First-principles data

DFT-r2SCAN predicts that Co₃MgSb₃V₂ in Cc has a number of 3d electrons per vanadium atom in filled states of 3.9, a barycentre of the filled part of the V 3d band referenced to the valence band edge Ev of -1.64 eV, a number of 3d electrons per cobalt atom in filled states of 8.1, a barycentre of the filled part of the Co 3d band referenced to the valence band edge Ev of -1.64 eV, a number of 5s electrons per antimony atom in filled states of 1.6 and a barycentre of the filled part of the Sb 5s band referenced to the valence band edge Ev of -10.08 eV.

r²SCAN+rVV10 predicts that C8H18I4Si2 in P-1 has an EFG tensor eigenvalue Vzz for Si of -7.50 ×10²¹ V/m² and an asymmetry parameter η of the Si EFG tensor of 0.39.